Calculated properties

We ran r2SCAN+U on the (11-22) surface of alpha-quartz BeF2 [P3121] and found that its surface energy is 0.8 J/m2.